Calculated properties

formula	symmetry	method	result
NiSiO3	C2/c	hybrid DFT (HSE06)	max. abs. magnetic moment per Ni atom (within atomic spheres) 1.74 μ_B; max. abs. magnetic moment per O atom (within atomic spheres) 0.10 μ_B
Ba2CrO6Ta	No. 225	r²SCAN + spin-orbit coupling	local orbital moment on Cr for spin quantisation along the c axis -0.035 μ_B; m_orb(Cr) for M ∥ a -0.035 μ_B